Simulation summary

| Crystal | Method | Remark | Result |
|---|---|---|---|
| amorphous Al84Zr16 oxide | DFT-r2SCAN | a learned potential made the glass | static dielectric constant 10.3 |
| amorphous Ge48As14Te30Se8 | r2SCAN with HSE06's shift | a learned potential made the glass | refractive index n at λ = 1550 nm 4.606 |
| amorphous Hf63Mg22Al15 oxide | r2SCAN+rVV10 | a learned potential made the glass | mass density ρm 7.855 g/cm3; E 150 GPa; average cation CN 5.91; mean bond length 2.061 Å; energy of formation -3.54 eV atom⁻¹ |
| Si₀.₈₃Mg₀.₁₇O₁.₃₅₄N₀.₃₁₈ glass | r2SCAN with HSE06's shift | a learned potential made the glass | calculated optical gap E_opt from Tauc extrapolation 5.55 eV; refractive index n at λ = 633 nm 1.604 |
| non-crystalline Co₆₅Nb₂₀Si₁₅ | DFT-r2SCAN | a learned potential made the glass | mass density ρm 8.289 g/cm3; mean number of nearest neighbours 12.4; mean bond length 2.597 Å; energy of formation -0.0983 eV atom⁻¹ |
| Ge₅₀S₅₀ glass | r2SCAN with HSE06's shift | a learned potential made the glass | refractive index n at λ = 1550 nm 3.261 |
| Ge₄₅Si₁₀As₈Te₃₇ glass | r2SCAN+rVV10 | a learned potential made the glass | mass density ρm 5.140 g/cm3; E 37.6 GPa; mean number of nearest neighbours 3.21; mean bond length 2.577 Å; energy of formation 0.0818 eV atom⁻¹ |
| 39.2SnO₂·34.2ZrO₂·14.6Ga₂O₃·12In₂O₃ glass | r2SCAN with HSE06's shift | a learned potential made the glass | refractive index n at λ = 633 nm 2.066 |
| Ge₄₄As₂₅Se₃₁ glass | r2SCAN with HSE06's shift | a learned potential made the glass; this method failed a lab check: Tauc gap, between like materials | calculated optical gap E_opt from Tauc extrapolation 0.620 eV |
| 72.2ZnO·16.7SnO₂·7.2In₂O₃·3.9Ga₂O₃ glass | r2SCAN+rVV10 | a learned potential made the glass | mass density ρm 6.074 g/cm3; E 113 GPa; average cation CN 4.76; mean bond length 2.027 Å; energy of formation -1.67 eV atom⁻¹ |
| Ge₁₇Si₅₀Se₃₃ glass | r2SCAN with HSE06's shift | a learned potential made the glass | refractive index n at λ = 1550 nm 3.203 |
| amorphous In56Sn38Ga6 oxide | r2SCAN+rVV10 | a learned potential made the glass | mass density ρm 6.688 g/cm3; E 115 GPa; average cation CN 5.65; mean bond length 2.108 Å; energy of formation -1.79 eV atom⁻¹ |